Calculated properties

| crystal | space group | theory | minimum of the donor d character at the valence band edge and the acceptor d character at the conduction band edge [%] |
|---|---|---|---|
| β-iron(II) molybdate | - | r2SCAN+U | 49 |
| MnZrV2O8 | I-4 | r2SCAN+U | 42 |